Calculated properties

compound & symmetry & theory & result \\
\hline
AgTaO3 & P-1, triclinic & DFT (r2SCAN) & electronic permittivity 5.14; lowest optical vibration at Γ 21 cm⁻¹; highest vibration at Γ, with the longitudinal shift 830 cm⁻¹; mean frequency of the polar vibrations 69 cm⁻¹ \\
GaAlF6 & R-3 & DFT (r2SCAN) & electronic permittivity 2.10 \\